## corundum (Al₂O₃), rhodium-on-aluminum substitution, charge -1, spin 1/2, about C1 symmetry, nucleus: O with 3 Al at 1.82 to 1.98 Å and 1 Rh at 2.07 Å, 2.07 Å from the atom with the most spin
hybrid DFT (HSE06) results
p-projected spin magnetization within the atom's PAW sphere: 0.007 electrons

## m-HfO₂, complex of a carbon-on-oxygen substitution and an yttrium-on-hafnium substitution, charge +2, spin 1/2, on the O site with 3 Hf at a mean 2.08 Å, about C1 symmetry, nucleus: O with 4 Hf at 2.12 to 2.28 Å, 2.56 Å from the atom with the most spin
hybrid DFT (HSE06) results
p-projected spin magnetization within the atom's PAW sphere: 0.010 electrons

## monoclinic ZrO₂, complex of a lanthanum-on-zirconium substitution and a niobium-on-zirconium substitution, charge +1, spin 1/2, about C1 symmetry, nucleus: O with 2 Zr at 2.06 to 2.11 Å, 1 O at 2.10 Å and 1 La at 2.36 Å, 2.1 Å from the atom with the most spin
hybrid DFT (HSE06) results
remark: a lower, rearranged state exists
p-projected spin magnetization within the atom's PAW sphere: 0.408 electrons